[HSEsol] RbO4I (I41/a): calculated smallest direct gap = 4.653 eV
[PBE0@PBE] WMoTe3Se, ultrathin sheet: calculated VBM–CBM gap = 2.15 eV
[HISS+SOC] monoclinic RuOsTe4 (P2/m, #10): calculated VBM–CBM gap = 1.18 eV
[r2SCANh] rhombohedral Na3WO3F3 (R3, #146): volume per atom = 13.1 Å3/atom
[DFT-r2SCAN] Ti3SiGe2 (P63/mmc), Mn substituting for Ti (next to 6 Ge), 1 in 18: substitutional energy = 1.59 eV
[HSEsol] Sn3GeS4Se4 (Pm), sheet, 2 layers: calculated VBM–CBM gap = 1.18 eV
[optB88-vdW] PtCu4 (I4/mmm), (110) surface, 7.7 Å film (remark: doubtful: it includes the strain energy of another functional's geometry): surface energy = 1.72 J m⁻²
[PET-OMat-S (machine-learned potential)] BaIr8P4 (I4/m): C44 = 88.40 GPa, Voigt-Reuss-Hill Poisson ratio ν_VRH = 0.340, v_L (polycrystal) = 4.652 km/s, transverse elastic wave velocity in the polycrystal = 2.293 km/s, Debye temperature from elastic constants = 298.9 K
[TASK] tetragonal Cu2STe (I-42d, #122), neutral S_Te, 32-atom host supercell: electronic density of states near the Fermi level (within about 0.4 eV) = 0.697 states/eV per atom
[DFT-HSE06] orthorhombic Cr2O3 (Immm, #71), (0 1 0) surface, 3.9 Å thick layer (remark: not the ground state): maximum local spin moment = 2.909 μ_B
[DFT-r2SCAN] rhombohedral Ir3Zn2 (R-3m, #166), Hg_Zn, 1/14 substitution: electronic density of states near the Fermi level (within about 0.4 eV) = 0.666 states/eV per atom
[DFT (LDA)] monoclinic YSeF (P2_1/m, #11), I_Se (site 4 of 4), 1/16 substitution (remark: doubtful: it includes the strain energy of another functional's geometry): substitutional energy = 1.19 eV